Task: estimate the r2SCAN meta-GGA result for Li₂TlPO₄ (space group I-42m, No. 121) (remark: without LO-TO splitting).
Answer: highest phonon wavenumber at q = 0 (without LO–TO splitting) 983 cm^-1